Q: What does PBE give for rhombohedral LiInS<sub>2</sub> (lithium thioindate) [R32]?
A: The computed minimum direct band gap is 1.67 eV.
Experimentally, LiInS2 (Pna21) has a band gap of 3.56 eV (298 K).